r2SCAN run on Na5Nd4Si4O16F (I-4) finished: Raman shift of the strongest line = 835 cm^-1, area % of the strongest Raman peak = 19, scattering efficiency per unit path length and solid angle of the strongest Raman peak = 27 ×10⁻⁹ per cm per sr, total Raman scattering efficiency = 150 ×10⁻⁹ per cm per sr, average ion-clamped dielectric constant = 3.00
r2SCAN run on titanium palladium antimonide Ti3Pd4Sb4 (I-42m) finished: Raman shift of the strongest line = 229 cm^-1, area % of the strongest Raman peak = 27, scattering efficiency per unit path length and solid angle of the strongest Raman peak = 4100 ×10⁻⁹ per cm per sr, total Raman scattering efficiency = 15000 ×10⁻⁹ per cm per sr, average ion-clamped dielectric constant = 20.22
r²SCAN+rVV10 and r²SCAN run on LiReO2F4 (P-421m) finished: Raman shift of the strongest line = 1064 cm^-1, area % of the strongest Raman peak = 28, scattering efficiency per unit path length and solid angle of the strongest Raman peak = 140 ×10⁻⁹ per cm per sr, total Raman scattering efficiency = 510 ×10⁻⁹ per cm per sr, average ion-clamped dielectric constant = 2.63
r2SCAN run on Bi2OS2 (Cmc21) finished: Raman shift of the strongest line = 210 cm^-1, area % of the strongest Raman peak = 17, scattering efficiency per unit path length and solid angle of the strongest Raman peak = 3500 ×10⁻⁹ per cm per sr, total Raman scattering efficiency = 21000 ×10⁻⁹ per cm per sr, average ion-clamped dielectric constant = 9.94
r2SCAN run on hafnium oxide HfO2 (P42/nmc) finished: Raman shift of the strongest line = 314 cm^-1, area % of the strongest Raman peak = 55, scattering efficiency per unit path length and solid angle of the strongest Raman peak = 220 ×10⁻⁹ per cm per sr, total Raman scattering efficiency = 400 ×10⁻⁹ per cm per sr, average ion-clamped dielectric constant = 4.73 [experiment: HfO2 (phase not stated): electronic permittivity = 4 (from refractive index squared)]
r2SCAN run on CaTiTeO6 (P312) finished: Raman shift of the strongest line = 695 cm^-1, area % of the strongest Raman peak = 46, scattering efficiency per unit path length and solid angle of the strongest Raman peak = 380 ×10⁻⁹ per cm per sr, total Raman scattering efficiency = 840 ×10⁻⁹ per cm per sr, average ion-clamped dielectric constant = 3.91
r2SCAN run on Nb2Co2AlSb (I-42d) finished: Raman shift of the strongest line = 248 cm^-1, area % of the strongest Raman peak = 39, scattering efficiency per unit path length and solid angle of the strongest Raman peak = 7700 ×10⁻⁹ per cm per sr, total Raman scattering efficiency = 20000 ×10⁻⁹ per cm per sr, average ion-clamped dielectric constant = 22.19
r2SCAN run on silver scandium selenide AgScSe2 (P-3m1) finished: Raman shift of the strongest line = 177 cm^-1, area % of the strongest Raman peak = 72, scattering efficiency per unit path length and solid angle of the strongest Raman peak = 5000 ×10⁻⁹ per cm per sr, total Raman scattering efficiency = 7000 ×10⁻⁹ per cm per sr, average ion-clamped dielectric constant = 10.23
r²SCAN+rVV10 and r²SCAN run on Ca4BiSbO (I4mm) finished: Raman shift of the strongest line = 95 cm^-1, area % of the strongest Raman peak = 35, scattering efficiency per unit path length and solid angle of the strongest Raman peak = 580 ×10⁻⁹ per cm per sr, total Raman scattering efficiency = 1700 ×10⁻⁹ per cm per sr, average ion-clamped dielectric constant = 8.16
r2SCAN run on BaSrBiSbO6 (R3) finished: Raman shift of the strongest line = 680 cm^-1, area % of the strongest Raman peak = 51, scattering efficiency per unit path length and solid angle of the strongest Raman peak = 850 ×10⁻⁹ per cm per sr, total Raman scattering efficiency = 1700 ×10⁻⁹ per cm per sr, average ion-clamped dielectric constant = 4.76
r2SCAN run on Heusler Ni2HfGa finished: Raman shift of the strongest line = 104 cm^-1
r2SCAN run on Rb3Ta(O2)4 (I-42m) finished: Raman shift of the strongest line = 901 cm^-1, area % of the strongest Raman peak = 28, scattering efficiency per unit path length and solid angle of the strongest Raman peak = 70 ×10⁻⁹ per cm per sr, total Raman scattering efficiency = 240 ×10⁻⁹ per cm per sr, average ion-clamped dielectric constant = 2.61